Computed values

[RPA, on RPBE's structures] TiNi2Cu (001) (Pmmn), sites: 1: adsorption energy of Cl in the RPA = -1.65 eV, adsorption energy of OH in the RPA = -0.96 eV, adsorption energy of Cl less that of OH in the RPA = -0.69 eV